First-principles data

splitting of chemisorbed CH2C(CH)CH2 into adsorbed CH2C(C)CH2 and a hydrogen adatom on Al-terminated NiAl(100)
functional: harmonic transition-state theory on optB88-vdW//rev-vdW-DF2
remark: the same calculation in rev-vdW-DF2 missed its lab check on barriers; an H atom lies under the surface at this top, so a lower path may exist; a much lower path may exist
log10 of the forward rate constant in s⁻¹ (200 °C): -5.1
log10 of the forward rate constant in s⁻¹ (300 °C): -1.9
log10 of the forward rate constant in s⁻¹ (400 °C): 0.3
log10 of the backward rate constant in s⁻¹ (300 °C, per site at unit coverages): 0.1

am-Al2O3 with a surface OH concentration of 7.2 per nm², O atom (bonded to C and Si, and to Al of the surface) of intact adsorbed Si(OEt)4, coverage 0.45 per nm²
functional: PBEsol ΔSCF on r²SCAN+rVV10 geometries
remark: not checked against measurements; one small patch, and a learned potential made the glass; the surface is metastable, as it has a lower form
core-level O 1s binding-energy shift (relative to O bonded to C and Si in gaseous Si(OEt)4): 0.98 eV

2×1-reconstructed Si(100) surface with each dimer atom capped by a single hydrogen atom, reaction Si-H* + BMe3 → Si-BMe2* + CH4 (ligand exchange on a hydrogen-ended surface), 1.18 nm² cell
functional: transition-state theory on HSE06-D3(BJ)//r²SCAN+rVV10 with a ωB97M-V cluster correction
remark: not checked against measurements
log10 of the rate constant of crossing the barrier in s⁻¹ (from the adsorbed state, 300 °C): -0.2
log10 of the rate constant of crossing the barrier in s⁻¹ (from the adsorbed state, 400 °C): 1.3

amorphous indium-zinc oxide (5:1 In:Zn), In atom (bonded to 5 O; 2.85 Å from the defect) at an O vacancy holding one H (charge -1; as H on metal; the missing O was bonded to 3 In; nearest metals In at 1.7 Å, In at 2.0 Å, In at 2.3 Å, In at 2.9 Å and Zn at 3.4 Å)
functional: LAK on r²SCAN geometries
remark: such values missed their lab check, which had only other elements; a learned potential made the glass; the structure isn't a minimum in HSE06; it may ionize in a larger cell; metals trap two of the electrons, and in HSE06 such forms are almost never as stable as charge +1
quadrupole coupling C_Q of ¹¹⁵In: -166 MHz